Calculated properties

| Formula | Space group | System | Method | Result |
|---|---|---|---|---|
| HfTaTe₄ | P2/m | two-dimensional crystal, 2-layer | rev-vdW-DF2 | density of states within about 0.2 eV of the Fermi energy 0.522 states/eV per atom |
| TiMo | Cmmm | - | LDA | density of states within about 0.2 eV of the Fermi energy 1.057 states/eV per atom; average Fermi velocity 4.914 10⁵ m/s |
| δ′-Ti2N | I41/amd | (001) surface, 6.6 Å film | PBEsol | density of states within about 0.2 eV of the Fermi energy 0.698 states/eV per atom |
| AuCuSnBi | P3m1 | - | PBEsol | density of states within about 0.2 eV of the Fermi energy 0.441 states/eV per atom; average Fermi velocity 8.120 10⁵ m/s |